Computed values

DD-PBE0 on HSE06 geometries gives fluorine at the oxygen position paired with zirconium at the hafnium position in monoclinic hafnium oxide (P21/c) (charge 0, spin 1/2, on the O site with 3 Hf at a mean 2.08 Å, about C1 symmetry, nucleus: Hf with 7 O at 2.04 to 2.25 Å, 5.79 Å from the atom with the most spin) (remark: hardly checked against measurements for such a metal; the isotropic part lacks core polarization) an isotropic component of the ¹⁷⁷Hf hyperfine tensor of 5.25 MHz and a dipolar ¹⁷⁷Hf hyperfine coupling constant T (A∥ = a_iso + 2T) of -0.16 MHz.

r²SCAN+rVV10 predicts that the band of the Si-O stretch of O bonded to Mo and Si (mixed with the symmetric Mo-O stretch of O bonded to Mo; Mo-O stretch of O bonded to Mo and Si; one mode per cell) at the reacting site after the step O-SiMe3* + MoO2Cl2 → O-MoO2Cl* + SiMe3Cl (earlier: SiMe3(NMe2) binds at O-H and loses NMe2 as HNMe2) on Q³ α-cristobalite SiO2(101) surface (4.9 SiOH nm⁻²) (1.6 nm² surface cell) (remark: such values missed their lab check in r2SCAN+rVV10; the product may have lower forms) has a harmonic frequency of 1058 1/cm and a harmonic frequency of the deuterated isotopologue (D replacing H) of 1057 1/cm.

r²SCAN+rVV10 gives perovskite LaLuO3 ((111) film at 0% biaxial strain, space group Pnma, pseudocubic axes a ≤ b ≤ c) (remark: not checked against measurements; from finite fields, so perhaps 2-3% low) an electronic contribution to the permittivity along a of 4.33, an optical dielectric constant along the b axis of 4.33 and an ε∞ (E ∥ c) of 4.15.

LAK on r²SCAN geometries gives an O atom (bonded to 1 In, 1 Ga and 1 Zn; 3.84 Å from the defect) at interstitial H (charge -1; as H on metal; nearest metals Zn at 1.6 Å, Zn at 1.8 Å, Zn at 2.7 Å, Zn at 3.0 Å and Ga at 3.1 Å) in a-In–Ga–Zn–O with cation ratio In:Ga:Zn = 1:1:4 (remark: such values missed their lab check; a learned potential made the glass; usually not the lowest form at this charge) a C_Q(¹⁷O) of 3.85 MHz.

PBEsol on r²SCAN geometries gives Mg impurity in hexagonal molybdenum monocarbide (P-6m2) (rich limits from the elemental reference phases or the onset of spontaneous vacancy formation, neglecting secondary compound phases) (remark: not checked against measurements) a Mo-rich equilibrium activation enthalpy of interstitial diffusion, with its most stable site as the zero of energy of 5.69 eV and a C-rich equilibrium activation enthalpy of interstitial diffusion, with its most stable site as the zero of energy of 6.14 eV.

r²SCAN on r²SCAN+rVV10 geometries predicts that intact adsorbed Cr(CO)6 on pristine molybdenum (110) substrate (0.89 nm⁻² coverage) has a work function Φ of the adsorbate/substrate system of 5.00 eV.

HSE06-D3(BJ)//r²SCAN+rVV10 predicts that the etch step (*N)2GeF2 + HCl(g) → (*N)GeClF2 + *NH (HCl breaking the Ge-N back bond; once the site has reacted with 1 HF; Ge in place of the reacting Si atom; the site also has a dative bond to *NH2) on β-phase Si3N4 (0001) surface functionalized with NH2 at 6.0 groups/nm² and NH at 6.0 groups/nm² (cell area 1.50 nm²) (remark: not checked against measurements; a proton is already shared or passed in the adsorbed state) has a ΔE_ads prior to reaction (< 0 when bound) of -1.22 eV.

ωB97M-V/SMD//B3LYP-D4 gives Ga–N bond cleavage in GaF2(H2O)-NHGa(OH)2(H2O) (a cluster model of GaN) by HF2⁻ in aqueous solution (plus 3 explicit H2O, etchant conc. 1 M, route beginning with attachment of the incoming group to the metal) (remark: this method missed its lab check; rough, as its top isn't a saddle; the metal has fewer neighbors than in many solids, so may react far more easily than its film; the metal may hold too few waters; ωB97M-V's barriers on metals are below measured ones; forms with a further bridge, which can be much lower, were left out) a Δ‡G at 25 °C (greatest increase from the reactants or any preceding local minimum) of 56.5 kJ mol⁻¹ and a base-10 logarithm of the per-bond Eyring rate in s⁻¹ at 25 °C and an etchant concentration of 1 mol L⁻¹ of 2.9.

r²SCAN on HSE06 geometries predicts that lanthanum at the zirconium position paired with tungsten at the hafnium position in ordered Hf0.5Zr0.5O2 (Pc) (polar orthorhombic phase, Hf and Zr in alternate (001) planes, charge -2, spin 3/2, about C1 symmetry, nucleus: Zr with 7 O at 2.05 to 2.25 Å, 3.38 Å from the atom with the most spin) (remark: hardly checked against measurements for such a metal; the isotropic part is numerically unsure by about 3 MHz; the isotropic part lacks core polarization; in a test radical the isotropic part was over 25% off the all-electron value) has an isotropic hyperfine parameter a for zirconium-91 of -4.69 MHz.

r²SCAN-D4/SMD//B3LYP-D4 predicts that the aqueous cleavage of the Si-N bond of Si(NHSiH3)F2-NHSiH3 (a cluster model of silicon nitride) by H2F3⁻ (3 further explicit waters, etchant at 1 mol/L, associative path) (remark: this method missed its lab check) has a ΔG of the reactant complex vs. separated reactants (25 °C) of 20.6 kJ mol⁻¹, a G(TS1) − G(separated reactants) for Si–F bond formation with H transfer at 25 °C of 30.0 kJ mol⁻¹, a free-energy difference at 25 °C (first intermediate, an adduct, minus separated reactants) of -3.6 kJ mol⁻¹, a ΔG(TS2, 2 H transfers) vs. separated reactants at 25 °C of -6.2 kJ mol⁻¹, a free energy of intermediate 2 (an adduct) with respect to the isolated reactants at 25 °C of -15.3 kJ mol⁻¹ and a ΔG‡ of TS3 for Si–F formation with H transfer at 25 °C, measured from the separated reactants of 1.5 kJ mol⁻¹.

r²SCAN+rVV10 predicts that vacancy-compensated P21/c ZrO2 with 12.5 cation% Al and 3.12% of the O sites empty (dopants filling adjacent cation layers in sequence, layer normal along c of the polar phase) (Zr28Al4O62 supercell, cell shape and volume relaxed to zero stress) (remark: the monoclinic phase is strongly distorted) has an angle between the a and c axes of the monoclinic cell (β) of 99.5 degrees and a V per cation of 34.45 Å^3.

r²SCAN on r²SCAN+rVV10 geometries gives intact adsorbed Ta(NMe2)5 on hydroxylated α-Al2O3(0001) surface with 15.3 bridging OH groups per nm² (0.73 nm⁻² coverage) an adsorption-induced vacuum level shift ΔE_vac (relative to the surface without adsorbate) of -0.09 eV.

DFT (PBEsol) gives antimony diffusing interstitially in zircon-type hafnium silicate (path: the lowest for long-range travel along one line, charge -1) (remark: not checked against measurements) a migration energy barrier of 0.49 eV.

r²SCAN+rVV10 + harmonic transition-state theory on rescaled r²SCAN geometries and vibrations gives iodine diffusing interstitially in orthorhombic titanium disilicide (Cmcm) (in its stable configuration I displaces Si and occupies its site, along [001], where diffusion is fastest, I2 pressure of 1 bar, dilute limit assumed, compound formation neglected) (remark: not checked against measurements; the lowest interstitial has a host atom off its site, which may take a high barrier to reach; the small cell strains the interstitial, raising its energy; the small cell strains the saddle, raising its energy; a lower path may have been missed; reaching this path from the most stable site may cost more) a base-10 logarithm of the permeability in atoms per meter per second at 100 °C of -131.4, a base-10 logarithm of the permeability in atoms per meter per second at 400 °C of -65.3 and a base-10 logarithm of the permeability in atoms per meter per second at 800 °C of -34.6.

HSE06-D3(BJ)//r²SCAN+rVV10 gives the etch step NF3(g) → F (on 1 Zn) + F (on 2 Zn) + NF (on 1 O), with the surface's Zn-O formed, and Zn-O parted (NF3 breaking its N-F bond) on ZnO(10-10) (wurtzite, P6_3mc, clean surface) (cell area 1.34 nm²) (remark: not checked against measurements) a ΔE_ads prior to reaction (< 0 when bound) of -0.30 eV and a reaction energy from separated reactants to product of -2.66 eV.

LAK on r²SCAN geometries predicts that BP (F-43m) with a substitutional silicon concentration of 2.7×10²¹ cm⁻³ (6.25% of the phosphorus sublattice) (non-SOC calculation, ordered array of neutral impurities, host at its undoped r2SCAN lattice constants) (remark: the same calculation in HSE06 missed its lab check) has a m*h,opt of 0.464 m₀ and a bare plasma frequency ωp of 2.82 eV.

CCSD(T)//ωB97X-D3(BJ) gives the gas-phase dissociative ionization e⁻ + LaH(iPr)2 → La(iPr)2 + H⁺ + 2 e⁻ (remark: not checked against measurements) a thermochemical onset at 0 K of 16.53 eV.

r²SCAN+rVV10 gives the etch step (*C)3CH + F(g) → (*C)3C• + HF(g) (F• taking H) on C(111):H diamond surface, one H per top C atom (0.88 nm² supercell) a ΔZPE of reaction (separated reactants → separated products) of -0.09 eV.

r²SCAN+rVV10 on rev-vdW-DF2 geometries gives an ordered monolayer of the sulfonic acid C8H18O3S (R-SO3H → RSO3* + H*, R = octyl, H* on a surface anion) on bare hex-La2O3(0001) (2.99 molecules/nm², 2 per cell) (remark: this kind of calculation missed its lab check; such changes were mostly too negative; includes a rearrangement of the surface) a coating-induced vacuum level shift without band bending of -0.31 eV.

r²SCAN+rVV10 gives the reaction Hf* + 4 F* + 3 HCl(g) → Hf vacancy + HfFCl3(g) + 3 HF(g) at a top Hf atom (originally bonded to 6 F) on HfF4(-111) (1.78 nm² supercell) (remark: this method missed its lab check on which materials etch) an overall energy of reaction per atom etched of 3.52 eV.

rev-vdW-DF2//r²SCAN+rVV10 gives the reaction H2O(g) → OH* + H* (dissociative adsorption; OH goes to the In adatom and H to the N rest atom) at an adatom and the nearest rest atom (bare In and bare N) on clean (2×2)-reconstructed InN(000-1) with indium adatoms (1.30 nm² supercell) (remark: not checked against measurements) a reaction energy relative to the separated reactants of -2.41 eV.

r²SCAN with HSE06 band edges predicts that a chromium interstitial defect in monoclinic Al7BN8 (Cm) (alloy with ordered site occupancies) (remark: a lower state may be missing; less sure for a partly filled d or f shell; the host's gap may be too narrow) has an ε(+1/0) − Ev of 3.07 eV, an Ec − ε(+1/0) of 2.02 eV, an ε(0/-1) − Ev of 3.50 eV and an Ec − ε(0/-1) of 1.59 eV.

HSE06 on r²SCAN geometries predicts that chlorine-doped rutile GeO2 (P42/mnm), 3.12% O-site substitution, 2.2×10²¹ cm⁻³ (non-SOC calculation, ordered array of neutral impurities, host at its undoped r2SCAN lattice constants) (remark: not checked against measurements) has a relative band velocity at EF (doped/undoped, with the dopant-array band-folding correction) of 0.96, a spectral weight retained by the unfolded band at EF of 93 %, a relative Cl weight in the band's Fermi-surface states of 2.9 % and a pre-doping band weight on the replaced atom at EF of 1.4 %.

HSE06 hybrid DFT predicts that selenium on a lattice site paired with tellurium on a lattice site in c-silicon (lowest-energy structure taken separately for each charge) has a relaxation volume in charge state +1 with the Fermi level at the valence band maximum of 17.1 Å^3, a relaxation volume at charge +1, Fermi level at the bottom of the conduction band of 14.2 Å^3, a dE_f/dε_∥ ((001) biaxial strain, tension positive, charge state +1, EF = E_VBM) of -131 meV/%, a lowest slope of formation energy vs. tensile strain among defect orientations, uniaxial stress along [110], charge +1, Fermi level at the valence band maximum of -87 meV/% and a formation energy change per unit tensile strain under [110] uniaxial stress, highest value over orientations, q = +1, EF at the valence band maximum of -36 meV/%.